With DFT-HSE06, we obtain for MoHfAs [P6̄2m] a density of states within about 0.2 eV of the Fermi level of 0.266 states/eV per atom.